Computed values

According to DFT-PBEsol, Mg6O5S (P2/m) (-1.5% uniaxial strain along [010]) has an elastic strain energy of 1.960 meV/atom and a uniaxial stress (tension positive) of -3.760 GPa.

At the DFT-PBEsol level, ordered In0.5Al0.5N (P3m1) (+1.6% biaxial strain in the (0001) plane) shows an elastic strain energy of 6.239 meV/atom and an average in-plane stress (σ_xx + σ_yy)/2 (tensile > 0) of 4.790 GPa.

At the rigid-ion Morse (force field) level, ScAlO3 (R3c) (-1.6% biaxial strain in the (0001) plane) shows an elastic strain energy of 8.009 meV/atom and an average in-plane stress (σ_xx + σ_yy)/2 (tensile > 0) of -8.133 GPa.

At the DFT-PBEsol level, ordered LiTa0.5Nb0.5O3 (Amm2) (+0.75% biaxial strain in the (100) plane) shows an elastic strain energy of 0.320 meV/atom and an average in-plane stress (σ_xx + σ_yy)/2 (tensile > 0) of 0.806 GPa.